r²SCAN+D3(BJ)-ATM gives a neutral As vacancy in BaCuAsS4 (space group I-4) (28-atom cell, from the pure elements) an E_f of 2.7 eV.
r²SCAN+rVV10 gives Bi on the Te site (BiTe) (site 6 of 7) in ordered W₀.₅Mo₀.₅S₀.₂₅Te₁.₇₅ (space group No. 1) (site fraction 1/14) (remark: doubtful: the moment doesn't fit the electron count, so bands are partly filled on this k-mesh) a theoretical maximum bandgap in the neighbourhood of the Fermi energy of 0.442 eV and a theoretical gap between the highest occupied and lowest unoccupied levels of 0.000 eV.